r2SCAN meta-GGA run on Fe4ZnGaN2 (P-6m2) finished: net magnetic moment μ = 0.9 μB/atom